First-principles data

According to r2SCAN, NdFeGe2 (Cmcm) (spin polarization neglected) has a density of 7.66 g/cm³ and a states at Fermi level of 0.935 per eV per atom.